## α-cristobalite SiO2(101) surface with 4.9 single silanol groups per nm², band of the antisymmetric Si-O stretch of O bonded to two Si (one mode per cell) at the reacting site after the step O-H* + SiH3(NiPr2) → O-SiH3* + HNiPr2, 1.6 nm² surface cell
r2SCAN+rVV10 results
remark: such values missed their lab check in r2SCAN+rVV10; the product may have lower forms
harmonic vibrational frequency: 1154 1/cm
harmonic vibrational frequency upon H-to-D isotopic substitution: 1146 1/cm

## MgO (magnesium oxide) [Fm-3m], substitutional Re on the Mg site, spin-polarized, total moment 1 μB at charge state +4 and 2 μB at charge state +3
DD-r2SCAN results
remark: an unsure charge correction; the carrier changes its orbital on the way; from an extrapolated curve; such barriers missed their lab check, and real ones can be far lower
classical hole trapping barrier from configuration-coordinate potential energy curves, defect charge +3 before capture: 0.01 eV

## CH3C(CH2)CH3 adsorbed on Al-terminated θ-CuAl2(001) precovered with 2.7 (Cp) per nm², supercell area of 1.83 nm²
RPBE//rev-vdW-DF2 results
remark: the same calculation in rev-vdW-DF2 missed its lab check on clean surfaces; the clean surface's cell may differ in width; it binds differently on the clean surface
change in adsorbate binding energy from the clean surface (positive = weakened, negative = strengthened): 0.45 eV

## m-hafnium oxide, complex of substitutional F on the O site and substitutional Nb on the Hf site, charge 0, spin 1, on the O site with 3 Hf at a mean 2.08 Å, about C1 symmetry, nucleus: O with 3 Hf at 2.13 to 2.21 Å and 1 Nb at 2.20 Å, 2.2 Å from the atom with the most spin
r2SCAN on HSE06 geometries results
remark: in a test radical the isotropic part was over 25% off the all-electron value
¹⁷O A_iso: -2.05 MHz
A_dip(¹⁷O) (A∥ = A_iso + 2A_dip): -1.85 MHz

## amorphous 2:1:2 indium-gallium-zinc oxide, In atom (bonded to 5 O; 3.71 Å from the defect) at an O vacancy (charge +2; the missing O was bonded to 3 In; nearest metals In at 2.3 Å, In at 2.4 Å, In at 2.5 Å, Zn at 3.2 Å and In at 3.4 Å)
HSE06 on r2SCAN geometries results
remark: such values missed their lab check, which had only other elements; a learned potential made the glass; includes a lasting rearrangement of the glass
¹¹⁵In nuclear quadrupole coupling constant (C_Q): -163 MHz

## amorphous In-Ga-Zn oxide (In:Ga:Zn = 1:3:2), Ga atom (bonded to 4 O; 3.59 Å from the defect) at interstitial H (charge -1; as a hydroxyl; nearest metals Ga at 2.3 Å, Zn at 2.5 Å, Zn at 3.0 Å, In at 3.2 Å and Zn at 3.4 Å)
LAK on r2SCAN geometries results
remark: such values missed their lab check; a learned potential made the glass; metals trap two of the electrons, and in HSE06 such forms are almost never as stable as charge +1
C_Q(⁷¹Ga): -17.3 MHz

## gas-phase dissociative electron attachment e⁻ + Mg(OH)(Me-amd) → Mg(Me-amd) + OH⁻, Me-amd: N,N'-dimethylacetamidinato
CCSD(T)//ωB97X-D3(BJ) results
remark: not checked against measurements
thermochemical reaction threshold ΔE(0 K): 3.20 eV

## gaseous MoCl(CO)3, name: tricarbonylchloromolybdenum
G0W0@ωB97X-D3(BJ)//ωB97X-D3(BJ) results
remark: not checked against measurements
ionization energy of occupied level 13, counted from the highest, degenerate levels grouped: 18.8 eV
ionization energy of occupied level 14, counted from the highest, degenerate levels grouped: 19.3 eV
ionization energy of occupied level 15, counted from the highest, degenerate levels grouped: 19.6 eV
ionization energy of occupied level 16, counted from the highest, degenerate levels grouped: 24.2 eV
ionization energy of occupied level 17, counted from the highest, degenerate levels grouped: 34.8 eV
ionization energy of occupied level 18, counted from the highest, degenerate levels grouped: 35.2 eV

## diamond cubic Si [Fd-3m], C on Si's site next to interstitial Co, in its lowest form at each charge
hybrid DFT (HSE06) results
remark: the pair may not be bound
min eig(Pij), elastic dipole tensor, q = +1, EF − E_VBM = 0 (positive for expansion): -12.2 eV
intermediate principal double-force moment of the defect (elastic dipole, positive = expansive), charge +1, Fermi level at the top of the valence band: -12.0 eV
largest principal value of the elastic dipole tensor in charge state +1 with the Fermi level at the VBM (positive for lattice expansion): -11.4 eV

## CH3CH2O* on Ru(0001) bearing 3.1 pre-adsorbed N,N′-dimethylacetamidinate (Me-amd) ligands per nm², 1.59 nm² cell, Me-amd: N,N'-dimethylacetamidinate
rev-vdW-DF2 results
minimum bond length from adsorbed-species oxygen to surface ruthenium: 2.14 Å
C–H bond distance in the adsorbate: 1.10 Å
C-C bond length of the adsorbed species: 1.52 Å
C–O bond distance in the adsorbate: 1.43 Å

## BCl3 at the β-Si3N4(0001) surface, 6.0 Si–H bonds and 6.0 NH per nm², intact molecule, surface coverage 0.67 nm^-2
r2SCAN+rVV10 results
remark: not checked against measurements
adsorption energy E_ads (negative = exothermic): -0.50 eV

## SiCl3F(ads) → SiCl3(ads) + F(ads) on NiSi(010) (Ni/Si termination, b < a < c)
RPBE//rev-vdW-DF2 results
remark: only an estimate, as no saddle converged
ETS relative to the gas-phase reactant: 1.01 eV

## substitutional chlorine impurity (Cl_O) in low-density (4.75 g cm⁻³) amorphous InGaZnO4, O site with d(O–Ga) = 1.80 Å and d(O–Zn) = 1.91, 2.10 Å in the defect-free cell
HSE06 (relaxed in HSE06) results
remark: a learned potential made the glass; not checked against measurements; one site in one model
Fermi level, counted upwards from the conduction band minimum, at which the ion takes two electrons and parts into a neutral O vacancy and a distant ion (charge +1): 0.11 eV

## Ta-doped Zn2SnO4 (P4122), 12.5% Ta_Zn, 3.1×10²¹ cm⁻³, periodic neutral impurity centers of point group 1, first coordination shell of 6 O, pristine r2SCAN lattice vectors, non-SOC calculation
DFT (r2SCAN) results
remark: not checked against measurements; its carriers are neither clearly free nor bound
Ē_d,maj − EV of the lowest Ta d level in the CB: 3.19 eV
lower edge of the lowest majority-spin Ta d band in the conduction band relative to the VBM: 3.02 eV
lowest majority-spin Ta d CB resonance, upper edge above Ev: 3.31 eV
occupation of the lowest conduction-band Ta d level in the majority spin channel: 87 %
percentage of the lowest majority-spin Ta d level in the conduction band residing on Ta: 69 %

## F-terminated m-ZrO2(-111) (18.0 F nm⁻²), ligand transfer F* + B(CH3)3 → CH3* + BF(CH3)2, which hands CH3 to a top Zr atom (originally bonded to 5 F and 3 O), 1.33 nm² supercell
transition-state theory on rev-vdW-DF2//r2SCAN+rVV10 results
remark: r2SCAN+rVV10 missed its lab check on barriers; the starting site has a lower form; the surface is metastable, as it has a lower form
log10 of the gas-surface reaction rate per open site in s⁻¹ at 1 Torr and 150 °C, gas phase as the initial state: -13.2
log10 of the gas-surface reaction rate per open site in s⁻¹ at 1 Torr and 250 °C, gas phase as the initial state: -10.8
log10 of the gas-surface reaction rate per open site in s⁻¹ at 1 Torr and 350 °C, gas phase as the initial state: -9.2
log10 of the rate coefficient in s⁻¹ for crossing the activation barrier from the adsorbed state, 150 °C: -5.2
log10 of the rate coefficient in s⁻¹ for crossing the activation barrier from the adsorbed state, 250 °C: -2.3
log10 of the rate coefficient in s⁻¹ for crossing the activation barrier from the adsorbed state, 350 °C: -0.3

## amorphous 1:4:1 indium-gallium-zinc oxide, Ga atom (bonded to 4 O at 1.81 to 1.94 Å), non-defective cell, melt-quench realization 5
DFT (r2SCAN) results
remark: such values missed their lab check; a learned potential made the glass
C_Q(⁷¹Ga): 17.5 MHz
EFG asymmetry parameter η: 0.30